First-principles data

With r²SCAN with HSE06 band edges, we obtain for a substitutional arsenic impurity at the silicon site (As_Si) in zircon-type HfSiO4 (using elemental reference phases for the atomic chemical potentials) (remark: not checked against measurements) a defect formation energy with EF halfway between the VBM and CBM of 6.20 eV and a favored charge state for the Fermi level at the gap center of 1 e.